Computed values

| compound | symmetry | functional | result |
|---|---|---|---|
| C₆H₉BBr₃P | P2₁/c, monoclinic | r2SCAN+rVV10 | mean Bader basin volume (C) 14.0 Å³; mean Bader basin volume (H) 6.5 Å³; mean Bader basin volume (B) 4.6 Å³; mean Bader basin volume (P) 9.1 Å³; mean Bader basin volume (Br) 38.2 Å³ |
| Ti₃Mo₂In | P4/mmm, tetragonal | r2SCAN | mean Bader basin volume (Ti) 11.2 Å³; mean Bader basin volume (Mo) 21.9 Å³; mean Bader basin volume (In) 24.2 Å³ |
| ScNiIr | Imma, orthorhombic | r2SCAN | mean Bader basin volume (Sc) 10.5 Å³; mean Bader basin volume (Ni) 13.2 Å³; mean Bader basin volume (Ir) 21.1 Å³ |
| La₂AgPdO₆ | P1̄, triclinic | r2SCAN | mean Bader basin volume (Ag) 14.3 Å³; mean Bader basin volume (La) 17.8 Å³; mean Bader basin volume (Pd) 10.9 Å³; mean Bader basin volume (O) 12.3 Å³ |
| ScMgCu₄Al₂ | P4/mmm, tetragonal | r2SCAN | mean Bader basin volume (Sc) 10.2 Å³; mean Bader basin volume (Mg) 5.4 Å³; mean Bader basin volume (Cu) 18.7 Å³; mean Bader basin volume (Al) 11.9 Å³ |
| Sc5Ga2Sb2 | Cmce | r2SCAN | mean Bader basin volume (Sc) 12.6 Å³; mean Bader basin volume (Ga) 29.6 Å³; mean Bader basin volume (Sb) 38.8 Å³ |
| GeVO(PO₄) | P1̄, triclinic | r2SCAN+U | mean Bader basin volume (Ge) 18.4 Å³; mean Bader basin volume (V) 8.2 Å³; mean Bader basin volume (P) 2.8 Å³; mean Bader basin volume (O) 14.1 Å³ |
| AuBO₃ | P2₁/c, monoclinic | r2SCAN+rVV10 | mean Bader basin volume (Au) 17.2 Å³; mean Bader basin volume (B) 1.6 Å³; mean Bader basin volume (O) 13.0 Å³ |